[LAK + Landauer transport] Si substituting for Al at the Σ3 (112)[1-10] symmetric tilt grain boundary in CsCl-type NiAl, 1.24 solute atoms per nm² (remark: the same calculation in r2SCAN missed its lab check on pure metals' clean boundaries; may not be converged): specific resistance added to the clean boundary's = 0.023 fΩ m², specific resistance = 0.329 fΩ m², mean electron reflection probability = 25.6 %, Landauer conductance per area = 0.7778 ×10¹⁵ S/m²
[PBE0-D3(BJ)//ωB97X-D3(BJ)] gaseous Pt(acac)2, name: bis(acetylacetonato)platinum (remark: not checked against measurements): vertical ionization energy = 7.35 eV, adiabatic ionization energy = 7.15 eV, adiabatic electron affinity = 0.16 eV, anion vertical detachment energy = 0.39 eV
[ωB97M-V//r2SCAN+rVV10] a-HfO₂ surface, OH coverage 6.7 nm⁻², reaction O-H* + O-Hf(NEtMe)3* → (O)2Hf(NEtMe)2* + HNEtMe (later ligand exchange; following O-H* + Hf(NEtMe)4 → O-Hf(NEtMe)3* + HNEtMe; the grafted Hf is bonded to two O and one OH of the surface), slab model with a 1.19 nm² lateral cell (remark: r2SCAN+rVV10 missed its lab check on barriers; one patch of a glass that a learned potential made): activation barrier (from the start of the path) = 0.44 eV, reverse barrier (from the adsorbed products) = 0.42 eV
[optB88-vdW//rev-vdW-DF2] CH₃N(CH₃)CH₂CH* → N(CH₃)₂* + CH₂CH* on Si-terminated CoSi₂(111) (remark: not checked against measurements): reaction energy (each species adsorbed separately) = 0.14 eV
[DFT (r2SCAN)] amorphous In-Ga-Zn oxide (In:Ga:Zn = 3:1:2), 12 Ga atoms, defect-free, quenched sample 2 (remark: such values missed their lab check; a learned potential made the glass): mean size of the quadrupole coupling C_Q of ⁷¹Ga (over all) = 17.5 MHz, mean size of the quadrupole coupling C_Q of ⁷¹Ga (over the 6 bonded to 4 O) = 18.6 MHz, mean size of the quadrupole coupling C_Q of ⁷¹Ga (over the 5 bonded to 5 O) = 15.9 MHz
[DD-PBE0 on HSE06 geometries] monoclinic Ga₂O₃, Cᵢ defect, charge +3, spin 1/2, about Cs symmetry, nucleus: Ga with 6 O at 1.87 to 2.16 Å, 2.56 Å from the atom with the most spin (remark: this charge is never the stable one): net spin on the atom (in its Voronoi cell) = 0.011 electrons
[HSE06 on r2SCAN geometries] In-Ga-Zn oxide (amorphous, 2:1:3 metal atomic ratio), H atom (neighbours Zn at 1.61 Å (which has 3 O), Zn at 1.86 Å (4 O), Zn at 2.12 Å (4 O); nearest O at 2.37 and 2.40 Å) at interstitial H (charge -1; as H on metal; nearest metals Zn at 1.6 Å, Zn at 1.9 Å, Zn at 2.1 Å, Zn at 2.3 Å and Zn at 3.0 Å) (remark: such values missed their lab check, which had only other elements; a learned potential made the glass; usually not the lowest form at this charge): quadrupole coupling C_Q of ²H = 0.051 MHz, field-gradient asymmetry η = 0.46
[transition-state theory on r2SCAN+rVV10] bare W(110) slab, reaction HfCp2Me2 → Hf(C5H5)2Me* + Me* (HfCp2Me2 = bis(cyclopentadienyl)dimethylhafnium) at a full inhibitor layer of acetic acid (bound by AcOH → C2H3O2* + ½ H2; 7.4 per nm²), 1.48 nm² periodic slab, gas held at 10 Pa (remark: not checked against measurements; from a constrained structure, not a true saddle; with estimated vibrations): log10 of the prefactor of the reaction from the adsorbed state in s⁻¹ (250 °C) = 10.0, log10 of the rate constant of the reaction from the adsorbed state in s⁻¹ (250 °C) = -59.2
[DFT (r2SCAN)] low-density amorphous InGaZnO₄ (mass density 5.53 g/cm³) containing an H_i defect, q = -1, O–H group with O–Zn = 1.99, 2.05 Å, O–In = 2.50 Å, H···O = 1.8 Å to the next O (remark: a learned potential made the glass; this method's wavenumbers just missed their lab check): harmonic O-H stretch wavenumber = 3530 cm-1, O-H bond length = 0.974 Å, Bader charge of H = 0.59 e
[ωB97M-V//ωB97X-D3(BJ)] gas-phase electron-impact dissociative ionization SeBr₄ + e⁻ → Br⁺ + SeBr₃ + 2e⁻ (remark: not checked against measurements): thermochemical threshold energy at 0 K = 12.80 eV
[hybrid DFT (HSE06)] cristobalite-like GeSe2 (I-42d), interstitial P (remark: a lower state may be missing; the host's gap may be too narrow; this method missed its lab check): transition level above valence band (+1/0) = 0.86 eV, transition level below conduction band (+1/0) = 1.61 eV, transition level above valence band (0/-1) = 1.13 eV, transition level below conduction band (0/-1) = 1.35 eV
[dielectric-dependent r2SCAN hybrid on r2SCAN geometries] AlN (P6₃mc, no. 186), vacancy on the Al site at an a+c threading mixed dislocation (TMD), b = (1/3)⟨11-23⟩, u = [0001], gliding on (11̄00), lowest-energy core of those found, linear defect density 1/(10.0 Å) (remark: the same calculation in r2SCAN missed its lab check in Si; the core shifts or is rebuilt, so it depends on the defects' spacing; may not be converged with the cell's size): binding energy to the dislocation (positive if they attract, Fermi level at mid-gap, charge -1 at the core and -2 in the bulk) = 5.85 eV
[DD-PBE0 on HSE06 geometries] diamond cubic Si (Fd-3m), Al on Si's site next to interstitial Ni, charge 0, spin 1/2, about Cs symmetry, nucleus: Si with 1 Ni at 2.32 Å and 4 Si at 2.35 to 2.45 Å, 2.32 Å from the atom with the most spin: net spin on the atom (in its Voronoi cell) = 0.060 electrons
[rev-vdW-DF2] Pt (single atom) / free-standing pristine 1L 1H-TaS₂ (remark: not checked against measurements): barrier to pass through the sheet from where it lands = 2.31 eV, barrier to pass through the sheet from its deepest site = 2.44 eV
[DFT-PBEsol] Ru (P63/mmc), jump of one host Ru atom into a neighboring Ru vacancy, 2.64 Å jump with fractional vector 0.33, 0.67, 0.5 (remark: not checked against measurements): energy barrier = 2.44 eV
[transition-state theory on ωB97M(2)//PBE0-D3(BJ) with Lindemann falloff] the gas-phase reaction Si(CH3)3(OC(CF3)(CHC(CF3)(O))) → Si(CH3)3(OH) + CF3CCC(CF3)O (remark: the same calculation in ωB97M-V missed its lab check on main-group rates): log10 of the rate constant in s⁻¹ (300 °C, in 100 Pa of N2) = -14.9
[HSE06-D3(BJ)//r2SCAN+rVV10] amorphous MoO₃, OH coverage 4.1 nm⁻² (native MoOx model), reaction C2H5O* → C2H4O + H* at a full inhibitor layer of ethanol (bound by EtOH + OH* → C2H5O* + H2O; 3.4 per nm²), 1.46 nm² of surface per supercell (remark: r2SCAN+rVV10 missed its lab check on layers' densities and losses; one patch of a glass that a learned potential made): reaction energy (to the separated products) = 0.96 eV
[ωB97M-V//ωB97X-D3(BJ)] gas-phase dissociative ionization e⁻ + AlH(tBu) → Al(tBu) + H⁺ + 2 e⁻ (remark: not checked against measurements): thermochemical threshold energy at 0 K = 15.33 eV
[ωB97M-V without VV10//ωB97X-D3(BJ)] gaseous SnCl(OH)3, name: chlorotrihydroxotin: dipole moment = 1.27 D
[DFT (r2SCAN)] In-Ga-Zn oxide (amorphous, 10:1:1 metal atomic ratio), In atom (bonded to 5 O at 2.05 to 2.20 Å), melt-quench model no. 1, without defects (remark: such values missed their lab check, which had only other elements; a learned potential made the glass): quadrupole coupling C_Q of ¹¹⁵In = -166 MHz, field-gradient asymmetry η = 0.74
[r2SCAN-D4//PBE0-D3(BJ)] gas-phase reaction CH3CH(CH3)CHC(CH3)CH3 → CH3CHCHC(CH3)CH3 + CH3: reaction enthalpy at 298 K = 257.7 kJ/mol
[B2GP-PLYP-D3(BJ)//ωB97X-D3(BJ)] the gas-phase dissociative electron attachment e⁻ + TaCl(NH2) → Ta(NH2)⁻ + Cl (remark: not checked against measurements; a ground state's spin is unsure): thermochemical threshold energy at 0 K = 4.89 eV
[rev-vdW-DF2] conversion of surface-bound cyclo[CCCHCHCHCH] to cyclo[CCCCHCHCH] by O adatoms, with OH* as co-product, on Ir(111): C-H distance in the transition state (breaking bond) = 1.42 Å, H-O distance in the transition state (forming bond) = 1.27 Å, magnitude of the transition state's imaginary frequency (rigid slab) = 1534 cm-1, net Bader charge on the adsorbate in the transition state = -0.95 e, zero-point correction to the forward barrier = -0.17 eV
[r2SCAN+rVV10] Mg-doped tetragonal (P42/nmc) ZrO₂ with Mg on 3.12% of cation sites and compensating vacancies on 1.56% of O sites, epitaxially strained to the (111) plane of the polar phase at 0% biaxial strain, in its own lowest-energy orientation, single Zr₃₁MgO₆₃ SQS: effective coordination number of Mg = 4.9, mean bond length of Mg = 2.085 Å, effective coordination number of Zr = 6.7, mean bond length of Zr = 2.154 Å, effective coordination number of O = 3.4, mean bond length of O = 2.153 Å